Simulation summary

## Eu1 Ge2 Ni1 in Cmcm, #63
DFT-r2SCAN results
magnetization M: 0.0 Bohr magnetons per atom

## B6 Cr2 Th1 in Immm, #71
DFT-r2SCAN results
average partial charge on thorium by Bader partitioning: 1.79 e
average partial charge on chromium by Bader partitioning: 0.91 e
average partial charge on boron by Bader partitioning: -0.60 e

## Er1 Rh2 Si2 in I4/mmm, #139
DFT-r2SCAN results
abs. cross section per particle volume (small sphere in water, 400–700 nm): 22 μm²/μm³
abs. cross section per particle volume (small sphere in water, 700–1350 nm): 4.8 μm²/μm³

## Br1 H1 S1 Tl2 in P2_1/m, #11
r²SCAN+rVV10 results
density-of-states mass of conduction electrons: 0.52 m0
NC (300 K): 9.4e+18 cm^-3
energy separation between the two lowest conduction bands: 0.26 eV
hole eff. mass: 0.63 m0
valence-band density-of-states effective mass: 1.2 m0
Nv at 300 K: 3.4e+19 cm^-3

## YAgIn in P-6m2
DFT-r2SCAN results
per-atom electron population of the occupied Y(4d) states: 2.0
EF-referenced center of mass of the occupied Y 4d partial DOS: -2.13 eV
per-atom electron population of the occupied Ag(4d) states: 9.7
EF-referenced center of mass of the occupied Ag 4d partial DOS: -5.21 eV
per-atom electron population of the occupied In(5s) states: 1.2
EF-referenced center of mass of the occupied In 5s partial DOS: -5.96 eV

## La3Pd5 in Cmcm
DFT-r2SCAN results
computed band gap Eg: 0.0 eV

## OsO(PO4) in C2/c
r²SCAN shifted to the HSE06 gap results
n∞: 2.65
electronic part of the relative permittivity (εel): 7.02
optical constant n at 589 nm: 3.77
long-wavelength Δn: 1.343
birefringence at a wavelength of 589 nm: 3.089
energy at which direct absorption first reaches 1 per micrometre: 1.98 eV

## K2 O6 Rh2 Sn1 in C2/m, #12
DFT-r2SCAN results
density-of-states mass of conduction electrons: 4.5 m0
NC (300 K): 2.4e+20 cm^-3
energy separation between the two lowest conduction bands: 0.47 eV
hole eff. mass: 12 m0
valence-band density-of-states effective mass: 24 m0
Nv at 300 K: 2.9e+21 cm^-3

## As2 Cu1 Sn1 in I-42d, #122
DFT-r2SCAN results
resistivity × MFP, worst axis: 16.4 ×10⁻¹⁶ Ω m²

## B6 Ni2 Y1 in Immm, #71
DFT-r2SCAN results
ΔEf: -0.4 eV atom⁻¹

## C18H18N4O4 in P-1, #2
r²SCAN+rVV10 results
⟨V_Bader⟩(C): 9.5 Å3
⟨V_Bader⟩(H): 6.3 Å3
⟨V_Bader⟩(O): 16.2 Å3
⟨V_Bader⟩(N): 11.1 Å3

## Pr3Zn11 in Immm
DFT-r2SCAN results
shear modulus: 37.0 GPa
Young's modulus E: 95.6 GPa
ν: 0.29
density: 7.24 g/cm3
inverse volume compressibility: 76.1 GPa
universal anisotropy factor AU: 0.62